| Formula | Space group | Case | Method | Result |
|---|---|---|---|---|
| WGe₂ | Pnma | - | r2SCAN | elastic compliance constant s11 at T = 0 K 3.65 1/TPa; elastic compliance constant s22 at T = 0 K 3.78 1/TPa; elastic compliance constant s33 at T = 0 K 2.85 1/TPa; elastic compliance constant s12 at T = 0 K -0.96 1/TPa; elastic compliance constant s13 at T = 0 K -0.61 1/TPa; elastic compliance constant s23 at T = 0 K -0.80 1/TPa |
| AgCuGeSe₃ | Cc | - | r2SCAN | average on-site harmonic force constant for silver 49 N/m; average on-site harmonic force constant for copper 65 N/m; average on-site harmonic force constant for germanium 172 N/m; average on-site harmonic force constant for selenium 123 N/m |
| Be₂Sn₂As₃P | C2 | evaluated at temperature T = 300 K | r2SCAN | median phonon mean free path for heat conduction 360 nm; median vg (heat carriers) 2.6 km s⁻¹; κ-weighted median phonon relaxation time 130 ps |
| ordered Hg₀.₇₅Cd₀.₂₅S | I4̄2m | valence-band holes | HSE06 with spin–orbit coupling | thermopower S with 1e+18 carriers/cm³ at 300 K 571 μV K⁻¹; thermopower S with 1e+19 carriers/cm³ at 300 K 374 μV K⁻¹; thermopower S with 1e+20 carriers/cm³ at 300 K 185 μV K⁻¹; thermopower S with 1e+21 carriers/cm³ at 300 K 54 μV K⁻¹ |